DFT results

V4N (space group Pm-3m) by PBEsol → average volume per atom 11.7 Å³/atom
SnBi2PbO6 (space group R3) by PBEsol → average volume per atom 15.8 Å³/atom